Q: What does r²SCAN give for Na2CrTiSe4 (P2/m, No. 10)?
A: The net magnetic moment is 0.50 μB per atom.